First-principles data

Q: What does harmonic transition-state theory on r2SCAN+rVV10//rev-vdW-DF2 give for the reaction MoH2Cp2* → MoH2(Cp)* + (Cp)* on Mo(321) (remark: the same calculation in rev-vdW-DF2 missed its lab check on barriers; the saddle has no imaginary mode on a rigid slab; it probably has a faster way to split)?
A: The 200 °C forward rate constant, log10(k/s⁻¹) is 12.5, the 300 °C forward rate constant, log10(k/s⁻¹) is 12.6, the 400 °C forward rate constant, log10(k/s⁻¹) is 12.6, the log10 kb (s⁻¹ per site, unit coverages) at 300 °C is -3.4 and the log10 of the reactive sticking probability at 300 °C is 0.0.

Q: What does r2SCAN-D4//ωB97X-D3(BJ) give for the gas-phase dissociative ionization e⁻ + NbCl4(NHMe) → NbCl3(NHMe)⁺ + Cl + 2 e⁻ (remark: not checked against measurements)?
A: The reaction threshold energy from thermochemistry at 0 K is 10.24 eV.